Calculated properties

r2SCAN+rVV10 gives BeTe in Pnnm a density of 4.84 g/cm³ and a cohesive energy (E_coh) of 3.58 eV atom⁻¹. In the lab, BeTe (F-43m) shows a cohesive energy of 661 kJ/mol (heats of formation). In the lab, BeTe (zincblende, F-43m) shows a density of 5.09 g/cm³ (calculated (X-ray) density).

DD-r2SCANH gives Dy2O2Se in P-3m1 (remark: 4f levels left out) a calculated band-gap energy of 3.72 eV.

r2SCAN gives Ni3P in I-4 a rigidity modulus of 63 GPa and a Young's modulus (Y) of 173 GPa.

r2SCAN gives SiO2 in Pm a net magnetization of 0.00 μB per atom.